transition-state theory on ωB97M-V//r²SCAN+rVV10 gives the reaction APTES → C9H22NO3Si* + H* (by N-H scission; APTES = (3-aminopropyl)triethoxysilane) on amorphous Al2O3 with 7.2 OH per nm² (1.11 nm² cell, gas at 10 Pa) (remark: r2SCAN+rVV10 missed its lab check on sticking probabilities; crowded by its periodic images; one patch of a glass that a learned potential made; the slab has a lower form; with estimated vibrations) a decadic logarithm of the rate coefficient in s⁻¹ for reaction out of the adsorbed state at 250 °C of -2.9.
transition-state theory on optB88-vdW//r²SCAN+rVV10 predicts that the reaction N-H* + Mo(C6H6)2 → N-Mo(C6H6)(C6H6·H)* on NH$_2$/NH-terminated amorphous Si$_3$N$_4$ (4.3 NH$_2$/nm², 4.3 NH/nm²) (1.16 nm² slab cell, gas phase at 10 Pa) (remark: r2SCAN+rVV10 missed its lab check on sticking probabilities; a lower path may exist; an approximate top, which may be no true saddle; its edge-sharing tetrahedra may be unusually reactive; one patch of a glass that a learned potential made; the slab has a lower form) has a decadic logarithm of the rate coefficient in s⁻¹ for reaction out of the adsorbed state at 250 °C of -4.2.
transition-state theory on rev-vdW-DF2//r²SCAN+rVV10 gives the reaction HfCp(NMe2)3 → Hf(C5H5)(NMe2)2* + NMe2* (HfCp(NMe2)3 = (cyclopentadienyl)tris(dimethylamido)hafnium) at a full inhibitor layer of 1,3-dimethylimidazol-2-ylidene (bound by IMe → C5H7N2* + ½ H2; 3.8 per nm²) on clean ruthenium (0001) surface (1.57 nm² slab cell, gas phase at 10 Pa) (remark: not checked against measurements; a surface atom is drawn up, over an unknown barrier; from a constrained structure, not a true saddle; with estimated vibrations) a decadic logarithm of the rate coefficient in s⁻¹ for reaction out of the adsorbed state at 250 °C of -45.7.
transition-state theory on rev-vdW-DF2//r²SCAN+rVV10 gives the reaction O-H* + HfCp2Me2 → O-Hf(C5H5)Me2* + CpH (HfCp2Me2 = bis(cyclopentadienyl)dimethylhafnium) on amorphous SiO$_2$ with 4.1 OH per 100 Å² of surface (1.45 nm² slab cell, gas phase at 10 Pa) (remark: this method missed its lab check on sticking probabilities; one patch of a glass that a learned potential made; the saddle may be that of another motion; the slab has a lower form; with estimated vibrations) a decadic logarithm of the rate coefficient in s⁻¹ for reaction out of the adsorbed state at 250 °C of -2.1.
transition-state theory on rev-vdW-DF2//r²SCAN+rVV10 predicts that the reaction O-[C3H9Si]* + HfCp2Me2 → O-Hf(C5H5)2Me* + [C3H9Si]Me (HfCp2Me2 = bis(cyclopentadienyl)dimethylhafnium) at a full inhibitor layer of (dimethylamino)trimethylsilane (bound by SiMe3(NMe2) + H* → SiC3H9* + C2H7N; 2.5 per nm²) on amorphous HfO2 with 6.7 OH per nm² (1.19 nm² cell, gas at 10 Pa) (remark: not checked against measurements; from a constrained structure, not a true saddle; one patch of a glass that a learned potential made; with estimated vibrations) has a decadic logarithm of the rate coefficient in s⁻¹ for reaction out of the adsorbed state at 250 °C of -24.9.